First-principles data

* Ag<sub>3</sub>Al<sub>2</sub>Ba (Cmcm, orthorhombic): r²SCAN bare plasma frequency ω<sub>pl</sub> 3.40 eV, root mean square (RMS) electron velocity on the Fermi surface 4.71 ×10⁵ m/s, product of resistivity and mean free path 22.2 ×10⁻¹⁶ Ω m², lowest Drude plasma frequency 2.95 eV, maximum Drude plasma frequency 3.97 eV, best-axis ρλ 17.7 ×10⁻¹⁶ Ω m²